Computed values

Formula	System	measured	Method	Remark	Result
Si-terminated CoSi (111) with a TiN (001) overlayer	-	-	r2SCAN+rVV10	-	reversible work per unit area to separate the interface into two free surfaces 2.33 J/m2; adhesion work (no more than twice the surface energy of the metal) 2.33 J/m2; θc 72 deg; interfacial spacing d 1.61 angstrom
Sc5Pb3–AlN (0001) interface	-	-	r2SCAN with HSE06 band edges	this method failed its lab check	barrier height ΦBn 2.10 eV; barrier height ΦBp 3.50 eV
Ta2Si (101) with a Zr (0001) overlayer	-	-	r2SCAN+rVV10	-	interfacial spacing d 2.03 angstrom
P-3m1 MgI2(0001) on F-43m CdS(111)A	-	-	r2SCAN+rVV10 with HSE06 band edges	-	VBM of MgI2 relative to CdS -1.27 eV; CBM of MgI2 relative to CdS 0.75 eV
Pd in place of Ni at the interface of NiSi(010) on Si(001)	1.69×10¹⁴ per cm²	-	DFT-HSE06	an idealized interface; the same calculation in r2SCAN failed its lab check	bulk-to-interface segregation energy ΔE_seg (NiSi bulk reference) -0.39 eV; ΔΦBn (doped − undoped) 0.00 eV
NbPt2–AlN (0001) interface	-	-	DFT-r2SCAN	-	interfacial energy 2.08 J/m2
cubic CoSi (110)/rhombohedral RbErS2 (10-14) interface	-	-	r2SCAN+rVV10	this method failed a lab check: work of separation	work per unit area to separate the interface into two free surfaces 0.73 J/m2
cubic ZnTe (110)/cubic CdSe (110) heterojunction	-	the interface of ZnTe with CdSe: valence band offset 0.7 eV (ZnTe's edge is the higher, derived from conduction offset and gaps)	r2SCAN+rVV10 with HSE06 band edges	-	VBM of ZnTe relative to CdSe 0.82 eV